Simulation summary

When the reaction O-Hf(C5H5)(NMe2)2* + H2O → O-Hf(C5H5)(NMe2)(OH)* + HNMe2 (co-reactant's ligand exchange; following O-H* + HfCp(NMe2)3 → O-Hf(C5H5)(NMe2)2* + HNMe2; the grafted Hf is bonded to two O and one OH of the surface) on hydroxylated monoclinic HfO2(001), with 7.6 bridging OH per nm² (1.06 nm² cell) is calculated with r2SCAN+rVV10 (remark: this method missed its lab check on barriers; a higher saddle may lie on the way; the barrier may be largely the molecule's release from another site), the activation barrier from the adsorbed state is 0.85 eV, the ΔE_TS with reactants at infinite separation as reference is -0.13 eV, the reverse barrier from the adsorbed products is 1.21 eV and the overall activation energy, largest rise from any state to a later one, with desorption included is 0.86 eV. We ran PBE0-D3(BJ)//ωB97X-D3(BJ) on the reactant complex of the gas-phase ligand exchange TaF5 + SiH2Cl2 → TaClF4 + SiH2ClF (singlet) (remark: not checked against measurements) and found that its enthalpy change from the free reactants at 298 K is -25.3 kJ mol⁻¹. When a Ga atom (bonded to 4 O; 3.47 Å from the defect) at an O vacancy (charge 0; the missing O was bonded to 4 In; nearest metals In at 2.0 Å, In at 2.1 Å, In at 2.5 Å, In at 2.5 Å and Ga at 3.5 Å) in low-density amorphous structure of InGaZnO4 at 5.53 grams per cubic centimetre is calculated with r2SCAN (remark: such values missed their lab check; a learned potential made the glass), the NQCC C_Q for Ga-71 is 12.9 MHz and the η_Q is 0.59. When gaseous IrMe(CO)2 (name: dicarbonyl(methyl)iridium) is calculated with ωB97M-V//ωB97X-D3(BJ), the excess-electron orbital RMS radius (optimised anion) is 1.9 angstrom.